{"formula": "gallium zinc oxide (amorphous, 1 Ga per 2 Zn)", "case": "H atom (neighbours Ga at 1.60 Å (which has 3 O); nearest O at 2.73 and 2.73 Å) at an O vacancy holding one H (charge 0; as H on metal; the missing O was bonded to 3 Ga; nearest metals Ga at 1.7 Å, Ga at 1.9 Å, Ga at 2.3 Å, Zn at 3.4 Å and Zn at 3.7 Å)", "xc": "HSE06 on r2SCAN geometries", "remark": "a learned potential made the glass; it may ionize in a larger cell; this form is never the stable one in HSE06", "net s spin on the atom (in its PAW sphere) [electrons]": 0.021}
{"formula": "gallium zinc oxide (amorphous, 5 Ga per 1 Zn)", "case": "H atom (no metal; nearest O at 2.31 and 2.46 Å) with the most spin in its sphere at an O vacancy with two H 3.8 and 4.0 Å away (charge +1; as unbonded H and H on metal; the missing O was bonded to 3 Ga; the metals nearest to the vacant site are Ga at 1.7 Å, Ga at 2.1 Å, Ga at 2.5 Å, Ga at 3.0 Å and Ga at 3.4 Å)", "xc": "HSE06 on r2SCAN geometries", "remark": "a learned potential made the glass; this form is never the stable one in HSE06", "net s spin on the atom (in its PAW sphere) [electrons]": 0.342}
{"formula": "low-density a-InGaZnO4 model with ρ = 5.53 g·cm⁻³", "case": "H atom (neighbours Zn at 1.61 Å (which has 3 O), In at 2.13 Å (4 O); nearest O at 2.50 and 2.81 Å) at an O vacancy with one H 2.6 Å away (charge 0; as H on metal; the missing O was bonded to 1 Ga and 3 Zn; the metals nearest to the vacant site are Ga at 2.0 Å, Zn at 2.3 Å, Zn at 2.6 Å, Zn at 2.8 Å and Zn at 3.3 Å)", "xc": "LAK on r2SCAN geometries", "remark": "a learned potential made the glass; the structure isn't a minimum in HSE06; it may ionize in a larger cell; this form is never the stable one in HSE06", "net s spin on the atom (in its PAW sphere) [electrons]": 0.006}
{"formula": "amorphous InGaZnO_x (In/Ga/Zn molar ratio 3/1/1)", "case": "O atom (neighbours Ga at 1.85 Å (which has 3 O), In at 2.15 Å (5 O), In at 2.32 Å (5 O), In at 2.34 Å (5 O); 2.86 Å from the defect) at an O vacancy holding one H (charge 0; as H on metal; the missing O was bonded to 2 In and 2 Zn; nearest metals Zn at 1.8 Å, In at 2.1 Å, Zn at 2.5 Å, In at 2.5 Å and Zn at 3.7 Å)", "xc": "HSE06 on r2SCAN geometries", "remark": "a learned potential made the glass; it may ionize in a larger cell; this form is never the stable one in HSE06", "net s spin on the atom (in its PAW sphere) [electrons]": 0.007, "net p spin on the atom (in its PAW sphere) [electrons]": 0.040}
{"formula": "amorphous InGaZnO_x (In/Ga/Zn molar ratio 1/1/4)", "case": "O atom (neighbours Zn at 1.90 Å (which has 4 O), Zn at 1.95 Å (4 O), Zn at 1.95 Å (3 O), Zn at 2.11 Å (4 O); 3.54 Å from the defect) at an O vacancy (charge +1; the missing O was bonded to 4 Zn; nearest metals Zn at 1.8 Å, Zn at 2.1 Å, Zn at 3.1 Å, Zn at 3.2 Å and In at 3.4 Å)", "xc": "r2SCAN", "remark": "a learned potential made the glass; it may ionize in a larger cell; this form is never the stable one in HSE06", "net s spin on the atom (in its PAW sphere) [electrons]": 0.005, "net p spin on the atom (in its PAW sphere) [electrons]": 0.045}
{"formula": "amorphous InGaZnO_x (In/Ga/Zn molar ratio 4/2/3)", "case": "H atom (neighbours Ga at 1.59 Å (which has 3 O); nearest O at 2.50 and 2.60 Å) at an O vacancy with one H 3.5 Å away (charge 0; as H on metal; the missing O was bonded to 1 In, 1 Ga and 2 Zn; the metals nearest to the vacant site are In at 1.7 Å, In at 2.2 Å, In at 2.3 Å, Zn at 2.9 Å and Ga at 3.4 Å)", "xc": "HSE06 on r2SCAN geometries", "remark": "a learned potential made the glass; this form is never the stable one in HSE06", "net s spin on the atom (in its PAW sphere) [electrons]": 0.002}
{"formula": "indium gallium oxide (amorphous, 3 In per 1 Ga)", "case": "O atom (neighbours Ga at 1.78 Å (which has 3 O), In at 2.07 Å (6 O), In at 2.22 Å (6 O); H at 2.26 Å; 1.92 Å from the defect) at an O vacancy with one H 3.9 Å away (charge 0; as H on metal; the missing O was bonded to 1 In and 2 Ga; the metals nearest to the vacant site are Ga at 1.4 Å, In at 2.2 Å, In at 2.5 Å, In at 2.6 Å and In at 3.6 Å)", "xc": "r2SCAN", "remark": "a learned potential made the glass; this form is never the stable one in HSE06", "net s spin on the atom (in its PAW sphere) [electrons]": 0.004, "net p spin on the atom (in its PAW sphere) [electrons]": 0.095}
{"formula": "amorphous InGaZnO_x (In/Ga/Zn molar ratio 1/3/6)", "case": "Zn atom (neighbours O at 1.95, 1.97, 2.00 and 2.12 Å; nearest metal Zn at 2.82 Å; 4.72 Å from the defect) at an O vacancy holding one H (charge 0; as H on metal; the missing O was bonded to 1 In, 2 Ga and 1 Zn; nearest metals Zn at 1.7 Å, Ga at 1.9 Å, Ga at 2.3 Å, In at 2.7 Å and Ga at 3.2 Å)", "xc": "LAK on r2SCAN geometries", "remark": "a learned potential made the glass; it may ionize in a larger cell; this form is never the stable one in HSE06", "net s spin on the atom (in its PAW sphere) [electrons]": 0.007, "net p spin on the atom (in its PAW sphere) [electrons]": 0.012, "net d spin on the atom (in its PAW sphere) [electrons]": 0.015}
{"formula": "amorphous InGaZnO_x (In/Ga/Zn molar ratio 10/1/1)", "case": "O atom (neighbours In at 2.08 Å (which has 5 O), In at 2.19 Å (5 O), In at 2.22 Å (4 O), In at 2.43 Å (5 O); 3.19 Å from the defect) at an O vacancy (charge +1; the missing O was bonded to 2 In and 1 Ga; nearest metals In at 1.8 Å, In at 2.2 Å, Ga at 2.8 Å, In at 3.2 Å and In at 3.5 Å)", "xc": "HSE06 on r2SCAN geometries", "remark": "a learned potential made the glass; it may ionize in a larger cell; this form is never the stable one in HSE06", "net s spin on the atom (in its PAW sphere) [electrons]": 0.007, "net p spin on the atom (in its PAW sphere) [electrons]": 0.077}
{"formula": "indium gallium oxide (amorphous, 1 In per 2 Ga)", "case": "Ga atom (neighbours O at 1.85, 1.91, 1.99 and 2.07 Å; nearest metal Ga at 2.63 Å; 1.87 Å from the defect) with the most spin in its sphere at an O vacancy holding one H (charge 0; as H on metal; the missing O was bonded to 3 Ga; nearest metals Ga at 1.6 Å, Ga at 1.9 Å, Ga at 2.3 Å, In at 3.3 Å and In at 3.7 Å)", "xc": "LAK on r2SCAN geometries", "remark": "a learned potential made the glass; it may ionize in a larger cell; this form is never the stable one in HSE06", "net s spin on the atom (in its PAW sphere) [electrons]": 0.095, "net p spin on the atom (in its PAW sphere) [electrons]": 0.082, "net d spin on the atom (in its PAW sphere) [electrons]": 0.011}
{"formula": "gallium zinc oxide (amorphous, 2 Ga per 1 Zn)", "case": "Ga atom (neighbours O at 1.83, 1.88 and 1.90 Å; nearest metal Ga at 2.72 Å; 1.77 Å from the defect) with the most spin in its sphere at an O vacancy holding one H (charge 0; as H on metal; the missing O was bonded to 2 Ga and 2 Zn; nearest metals Ga at 1.8 Å, Ga at 2.0 Å, Zn at 2.1 Å, Zn at 2.7 Å and Zn at 2.8 Å)", "xc": "HSE06 on r2SCAN geometries", "remark": "a learned potential made the glass; this form is never the stable one in HSE06", "net s spin on the atom (in its PAW sphere) [electrons]": 0.153, "net p spin on the atom (in its PAW sphere) [electrons]": 0.120, "net d spin on the atom (in its PAW sphere) [electrons]": 0.008}
{"formula": "amorphous InGaZnO_x (In/Ga/Zn molar ratio 5/1/3)", "case": "O atom (neighbours Ga at 1.86 Å (which has 4 O), Zn at 1.99 Å (3 O), Zn at 2.13 Å (4 O), In at 2.20 Å (5 O); 2.46 Å from the defect) at an O vacancy holding one H (charge 0; as H on metal; the missing O was bonded to 2 In and 2 Zn; nearest metals Zn at 2.0 Å, In at 2.1 Å, In at 2.1 Å, Zn at 3.2 Å and Zn at 3.5 Å)", "xc": "LAK on r2SCAN geometries", "remark": "a learned potential made the glass; it may ionize in a larger cell; this form is never the stable one in HSE06", "net s spin on the atom (in its PAW sphere) [electrons]": 0.005, "net p spin on the atom (in its PAW sphere) [electrons]": 0.043}
{"formula": "amorphous InGaZnO_x (In/Ga/Zn molar ratio 4/1/1)", "case": "O atom (neighbours Ga at 1.83 Å (which has 3 O), In at 2.16 Å (5 O), In at 2.20 Å (6 O); 4.43 Å from the defect) at an O vacancy holding one H (charge 0; as H on metal; the missing O was bonded to 3 In; nearest metals In at 1.9 Å, In at 2.3 Å, In at 2.8 Å, In at 3.1 Å and Ga at 3.1 Å)", "xc": "HSE06 on r2SCAN geometries", "remark": "a learned potential made the glass; the structure isn't a minimum in HSE06; this form is never the stable one in HSE06", "net s spin on the atom (in its PAW sphere) [electrons]": 0.006, "net p spin on the atom (in its PAW sphere) [electrons]": 0.073}
{"formula": "gallium zinc oxide (amorphous, 1 Ga per 1 Zn)", "case": "H atom (neighbours Ga at 1.56 Å (which has 2 O), Ga at 1.96 Å (4 O); nearest O at 2.30 and 2.50 Å) at an O vacancy with one H 2.5 Å away (charge 0; as H on metal; the missing O was bonded to 1 Ga and 2 Zn; the metals nearest to the vacant site are Ga at 1.6 Å, Zn at 1.7 Å, Zn at 2.3 Å, Ga at 3.2 Å and Ga at 3.4 Å)", "xc": "HSE06 on r2SCAN geometries", "remark": "a learned potential made the glass; this form is never the stable one in HSE06", "net s spin on the atom (in its PAW sphere) [electrons]": 0.039}
{"formula": "amorphous In-Zn oxide (In:Zn = 1:2)", "case": "Zn atom (neighbours O at 1.87 and 1.90 Å; nearest metal Zn at 2.64 Å; 2.28 Å from the defect) with the most spin in its sphere at an O vacancy holding one H (charge 0; as H on metal; the missing O was bonded to 1 In and 3 Zn; nearest metals Zn at 2.0 Å, Zn at 2.3 Å, Zn at 2.3 Å, In at 2.4 Å and Zn at 2.7 Å)", "xc": "LAK on r2SCAN geometries", "remark": "a learned potential made the glass; it may ionize in a larger cell; this form is never the stable one in HSE06", "net s spin on the atom (in its PAW sphere) [electrons]": 0.069, "net p spin on the atom (in its PAW sphere) [electrons]": 0.061, "net d spin on the atom (in its PAW sphere) [electrons]": 0.013}
{"formula": "amorphous InGaZnO_x (In/Ga/Zn molar ratio 3/1/2)", "case": "Ga atom (neighbours O at 1.94, 1.95, 1.99 and 2.01 Å; H at 1.65 Å; nearest metal Ga at 2.97 Å; 1.65 Å from the defect) at an O vacancy holding one H (charge 0; as H on metal; the missing O was bonded to 2 In and 1 Ga; nearest metals Ga at 1.8 Å, In at 2.4 Å, In at 2.5 Å, Ga at 3.1 Å and Zn at 3.2 Å)", "xc": "HSE06 on r2SCAN geometries", "remark": "a learned potential made the glass; it may ionize in a larger cell; this form is never the stable one in HSE06", "net s spin on the atom (in its PAW sphere) [electrons]": 0.012, "net p spin on the atom (in its PAW sphere) [electrons]": 0.020, "net d spin on the atom (in its PAW sphere) [electrons]": 0.004}
{"formula": "amorphous In-Ga oxide (In:Ga = 1:5)", "case": "O atom (neighbours Ga at 1.85 Å (which has 4 O), Ga at 1.93 Å (5 O), Ga at 1.99 Å (4 O); 2.76 Å from the defect) at an O vacancy holding one H (charge 0; as H on metal; the missing O was bonded to 3 Ga; nearest metals Ga at 1.8 Å, Ga at 2.1 Å, Ga at 2.1 Å, In at 3.2 Å and Ga at 3.4 Å)", "xc": "LAK on r2SCAN geometries", "remark": "a learned potential made the glass; it may ionize in a larger cell; this form is never the stable one in HSE06", "net s spin on the atom (in its PAW sphere) [electrons]": 0.008, "net p spin on the atom (in its PAW sphere) [electrons]": 0.029}
{"formula": "amorphous InGaZnO_x (In/Ga/Zn molar ratio 2/3/1)", "case": "In atom (neighbours O at 2.16, 2.17, 2.18, 2.20, 2.22 and 2.28 Å; nearest metal Ga at 3.24 Å; 5.4 Å from the defect) at an O vacancy holding one H (charge 0; as H on metal; the missing O was bonded to 2 In and 2 Ga; nearest metals Ga at 2.0 Å, Ga at 2.0 Å, In at 2.5 Å, In at 2.5 Å and In at 3.5 Å)", "xc": "HSE06 on r2SCAN geometries", "remark": "a learned potential made the glass; this form is never the stable one in HSE06", "net s spin on the atom (in its PAW sphere) [electrons]": 0.003, "net p spin on the atom (in its PAW sphere) [electrons]": 0.002, "net d spin on the atom (in its PAW sphere) [electrons]": 0.001}
{"formula": "amorphous InGaZnO_x (In/Ga/Zn molar ratio 1/4/1)", "case": "O atom (neighbours Ga at 1.83 Å (which has 4 O), Ga at 1.86 Å (3 O), Ga at 1.89 Å (4 O); 4.01 Å from the defect) at an O vacancy holding one H (charge 0; as H on metal; the missing O was bonded to 1 In, 1 Ga and 1 Zn; nearest metals Zn at 2.3 Å, Ga at 2.4 Å, In at 2.6 Å, Ga at 2.9 Å and Zn at 3.1 Å)", "xc": "LAK on r2SCAN geometries", "remark": "a learned potential made the glass; this form is never the stable one in HSE06", "net s spin on the atom (in its PAW sphere) [electrons]": 0.007, "net p spin on the atom (in its PAW sphere) [electrons]": 0.066}
{"formula": "amorphous InGaZnO_x (In/Ga/Zn molar ratio 5/1/6)", "case": "O atom (neighbours Zn at 2.02 Å (which has 4 O), In at 2.05 Å (4 O), In at 2.07 Å (4 O); 2.67 Å from the defect) at an O vacancy (charge +1; the missing O was bonded to 2 In and 2 Zn; nearest metals Zn at 2.1 Å, In at 2.1 Å, Zn at 2.2 Å, In at 2.3 Å and Ga at 3.7 Å)", "xc": "LAK on r2SCAN geometries", "remark": "a learned potential made the glass; the structure isn't a minimum in HSE06; it may ionize in a larger cell; this form is never the stable one in HSE06", "net s spin on the atom (in its PAW sphere) [electrons]": 0.010, "net p spin on the atom (in its PAW sphere) [electrons]": 0.100}
{"formula": "indium zinc oxide (amorphous, 5 In per 1 Zn)", "case": "In atom (neighbours O at 2.15, 2.15, 2.18, 2.18 and 2.39 Å; H at 1.96 Å; nearest metal Zn at 2.87 Å; 1.96 Å from the defect) at an O vacancy holding one H (charge 0; as H on metal; the missing O was bonded to 4 In; nearest metals In at 1.8 Å, In at 2.4 Å, In at 2.7 Å, In at 2.7 Å and Zn at 3.4 Å)", "xc": "r2SCAN", "remark": "a learned potential made the glass; it may ionize in a larger cell; this form is never the stable one in HSE06", "net s spin on the atom (in its PAW sphere) [electrons]": 0.002, "net p spin on the atom (in its PAW sphere) [electrons]": 0.004, "net d spin on the atom (in its PAW sphere) [electrons]": 0.003}
{"formula": "Ga2O3 (amorphous)", "case": "Ga atom (neighbours O at 1.83, 1.87, 1.87 and 1.88 Å; nearest metal Ga at 2.97 Å; 4.08 Å from the defect) at an O vacancy with one H 3.4 Å away (charge 0; as H on metal; the missing O was bonded to 3 Ga; the metals nearest to the vacant site are Ga at 2.2 Å, Ga at 2.4 Å, Ga at 2.6 Å, Ga at 3.1 Å and Ga at 3.3 Å)", "xc": "HSE06 on r2SCAN geometries", "remark": "a learned potential made the glass; this form is never the stable one in HSE06", "net s spin on the atom (in its PAW sphere) [electrons]": 0.002, "net p spin on the atom (in its PAW sphere) [electrons]": 0.003, "net d spin on the atom (in its PAW sphere) [electrons]": 0.001}
{"formula": "amorphous Ga-Zn oxide (Ga:Zn = 1:5)", "case": "Zn atom (neighbours O at 1.94, 1.94, 1.94 and 2.11 Å; nearest metal Zn at 2.86 Å; 7.27 Å from the defect) at an O vacancy holding one H (charge 0; as H on metal; the missing O was bonded to 1 Ga and 2 Zn; nearest metals Zn at 1.8 Å, Zn at 2.1 Å, Zn at 2.7 Å, Ga at 2.7 Å and Zn at 2.8 Å)", "xc": "LAK on r2SCAN geometries", "remark": "a learned potential made the glass; this form is never the stable one in HSE06", "net s spin on the atom (in its PAW sphere) [electrons]": 0.002, "net p spin on the atom (in its PAW sphere) [electrons]": 0.003, "net d spin on the atom (in its PAW sphere) [electrons]": 0.002}
{"formula": "amorphous In-Zn oxide (In:Zn = 2:1)", "case": "In atom (neighbours O at 2.11, 2.14 and 2.19 Å; H at 1.91 Å; nearest metal Zn at 3.06 Å; 1.91 Å from the defect) with the most spin in its sphere at an O vacancy with one H 3.6 Å away (charge 0; as H on metal; the missing O was bonded to 3 In; the metals nearest to the vacant site are In at 2.0 Å, In at 2.0 Å, In at 2.7 Å, In at 3.4 Å and In at 3.5 Å)", "xc": "HSE06 on r2SCAN geometries", "remark": "a learned potential made the glass; it may ionize in a larger cell; this form is never the stable one in HSE06", "net s spin on the atom (in its PAW sphere) [electrons]": 0.093, "net p spin on the atom (in its PAW sphere) [electrons]": 0.085, "net d spin on the atom (in its PAW sphere) [electrons]": 0.004}